Calculated properties

According to HSE, VCoAsO6 (Cc) has a magnetic moment per atom of 0.33 μB/atom. At the PBE+U level, FeCdAgF6 (P321) shows a magnetic moment per atom of 0.56 μB/atom. According to revPBE, a sheet of ZrVP2Cl2 (on the lattice of ZrVAs2Cl2) has a magnetic moment per atom of 0.16 μB/atom. At the rSCAN level, FeMnB8 (P2/m) shows a magnetic moment per atom of 0.05 μB/atom. According to GGA-PBE, CrBaSb2 (I4/mmm) (+0.75% [001] uniaxial strain) has a magnetic moment per atom of 0.00 μB/atom. At the r²SCAN level, VNa2Cs2O4 (C2/m) shows a magnetic moment per atom of 0.11 μB/atom. At the optB88-vdW level, NbW2VS8 (Pmm2) shows a magnetic moment per atom of 0.04 μB/atom. According to GGA-PBE, MnPd (P4/mmm) has a magnetic moment per atom of 0.00 μB/atom. According to GGA-PBEsol, Zr2VRu3Si3 (Amm2) (+1.5% uniaxial strain along [001]) has a magnetic moment per atom of 0.13 μB/atom. According to r²SCAN, InMn2O4 (Fd-3m) has a magnetic moment per atom of 1.29 μB/atom. At the GGA-PBEsol level, VCrO3 (R3c) shows a magnetic moment per atom of 0.20 μB/atom. According to PBE+U, CdCu3Ni2Eu (Pnma) has a magnetic moment per atom of 0.00 μB/atom. According to GGA-PBE, PtFe2Ru (P4/mmm) (remark: not the ground state) has a magnetic moment per atom of 1.83 μB/atom. According to revTPSS, FeNa4O3 (Cc) (uniaxially strained by +2% along [001], zero transverse strain) has a magnetic moment per atom of 0.50 μB/atom. At the PBE+U level, Cr2Sr2BaO7 (I4/mmm) shows a magnetic moment per atom of 0.33 μB/atom. According to GGA-PBEsol, Mn2In2N3Cl3 (P-6m2) has a magnetic moment per atom of 0.69 μB/atom. At the GGA-PBE level, CoTi (Pm-3m) (remark: not the ground state; doubtful) shows a magnetic moment per atom of 0.44 μB/atom. According to GGA-PBE, γ-Co2SiO4 (biaxially strained by +1.5% in the (001) plane) has a magnetic moment per atom of 0.86 μB/atom. According to PBE+U, Lu3Sb3V2O14 (C2) has a magnetic moment per atom of 0.00 μB/atom. According to GGA-PBE, TiWHfO6 (Imm2) (remark: doubtful) has a magnetic moment per atom of 0.22 μB/atom. At the GGA-PBE level, Cu2SeSO8 (Amm2) (biaxially strained by -1% in the (001) plane) shows a magnetic moment per atom of 0.17 μB/atom. According to GGA-PBEsol, NiCoCaP2 (I-4m2) has a magnetic moment per atom of 0.15 μB/atom. At the RPBE level, MnMoO4 (Cmmm) shows a magnetic moment per atom of 0.71 μB/atom. According to GGA-PBEsol, K3NaCrCl6 (R-3m) (at 4 GPa) has a magnetic moment per atom of 0.36 μB/atom. At the GGA-PBEsol level, L12 FePd3 (biaxially strained by -1.2% in the (001) plane) shows a magnetic moment per atom of 1.07 μB/atom. As measured, unstrained FePd3 (Cu3Au type, Pm-3m) has a saturation moment per atom of 1 μB (approximate value). At the r²SCAN level, FeBe3CsF9 (P1) shows a magnetic moment per atom of 0.29 μB/atom. According to GGA-PBE, Pb3VTi (Cmce) has a magnetic moment per atom of 0.00 μB/atom. At the GGA-PBE level, FeBi2ScO6 (R3) (biaxially strained by -2% in the (0001) plane) shows a magnetic moment per atom of 0.50 μB/atom. At the LAK level, TiFeBiPbO6 (Imm2) (biaxially strained by -1% in the (100) plane) shows a magnetic moment per atom of 0.50 μB/atom. According to DFT-LDA, NiPtCoMn (Pmmm) has a magnetic moment per atom of 1.01 μB/atom. At the GGA-PBE level, Ni5Fe3Mn2 (P2/m) (+3% biaxial strain in (001), no Poisson relaxation) shows a magnetic moment per atom of 1.87 μB/atom. At the HSEsol level, AlRuLa2O6 (P4/mmm) shows a magnetic moment per atom of 0.10 μB/atom.